Computed values

Ba3Ir(CN)3 (P63/m); r²SCAN + SOC (remark: The undoped crystal's own electrons and holes change the coefficient by 10 μV/K or more up to 10¹⁸ per cm³ at 600 K and up to 10¹⁹ at 900 K, and the second set's often at heavier doping and lower temperature too. Those values, of which some even have their sign reversed, hang on the gap, and on giving electrons and holes the same relaxation time. r2SCAN usually makes a gap too narrow. HSE06 gives these bands a gap of 1.15 eV); thermoelectric power of the undoped crystal at 600 K with density-of-states scattering: -581 uV/K; thermoelectric power of the undoped crystal at 900 K with density-of-states scattering: -401 uV/K
Nd2AuP2O (C2/m); r2SCAN meta-GGA (remark: has imaginary modes; without LO-TO splitting); highest optical phonon frequency at Γ: 445 cm-1
NiSbBO5 (C2/c); r²SCAN+U (remark: has imaginary modes; without LO-TO splitting); highest optical phonon frequency at Γ: 952 cm-1
Sr3MnN3 (Cmcm); r2SCAN meta-GGA; F_vib including zero-point energy at 50 K: 50 meV per atom; F_vib including zero-point energy at 100 K: 48 meV per atom; F_vib including zero-point energy at 200 K: 34 meV per atom; F_vib including zero-point energy at 298 K: 11 meV per atom; F_vib including zero-point energy at 600 K: -98 meV per atom; F_vib including zero-point energy at 1000 K: -300 meV per atom
SrMoF7 (P21); r²SCAN+U and HSE06; maximum longitudinal piezoelectric stress coefficient: 0.12 C/m2; maximum d_33 over all directions: 2.0 pC/N; maximum piezoelectric strain constant in shear: 5.0 pC/N; abs(d_h): 0.1 pC/N; longitudinal g_max: 23.2 mV m/N; highest electromechanical coupling constant K² (thickness mode): 0.2 %
BaCu2SnSe4 (Ama2); r²SCAN+rVV10; one-dimensional r.m.s. amplitude of vibration of barium atoms at 0 K: 0.042 angstrom; one-dimensional r.m.s. amplitude of vibration of copper atoms at 0 K: 0.054 angstrom; one-dimensional r.m.s. amplitude of vibration of tin atoms at 0 K: 0.039 angstrom; one-dimensional r.m.s. amplitude of vibration of selenium atoms at 0 K: 0.044 angstrom
CuSiAsS (R3m), at 600 K; r2SCAN meta-GGA; frequency at 50% cumulative lattice thermal conductivity: 47 cm-1; frequency at 90% cumulative lattice thermal conductivity: 135 cm-1
ZnCr2Te4 (Fd-3m); r²SCAN+rVV10; one-dimensional r.m.s. amplitude of vibration of zinc atoms at 298 K: 0.105 angstrom; one-dimensional r.m.s. amplitude of vibration of chromium atoms at 298 K: 0.088 angstrom; one-dimensional r.m.s. amplitude of vibration of tellurium atoms at 298 K: 0.090 angstrom
Sm2(CN2)3 (C2/m); r2SCAN meta-GGA; c_V(298 K): 0.429 kJ/(kg K)
ReO3F (P2/c); r²SCAN+rVV10 (remark: without LO-TO splitting); highest optical phonon frequency at Γ: 1061 cm-1
WSeS (P-3m1), p-type conduction; r²SCAN + SOC (remark: The undoped crystal's own electrons and holes change the coefficient by 10 μV/K or more up to 10¹⁸ per cm³ at 900 K, and the second set's often at heavier doping and lower temperature too. Those values hang on the gap, and on giving electrons and holes the same relaxation time. r2SCAN usually makes a gap too narrow. HSE06 gives these bands a gap of 1.33 eV); peak thermoelectric power factor per relaxation time at room temperature: 3.6 ×10¹⁰ W/(m K² s); peak thermoelectric power factor per relaxation time at 600 K: 10 ×10¹⁰ W/(m K² s); peak thermoelectric power factor per relaxation time at 900 K: 20 ×10¹⁰ W/(m K² s)
ZnSb2 (P21/c); r²SCAN+rVV10 and r²SCAN; position of the strongest infrared absorption band: 184 cm-1; maximum IR mode intensity: 19.3 km/mol; summed IR intensity ΣI_IR: 130 km/mol; highest polar LO phonon frequency: 222 cm-1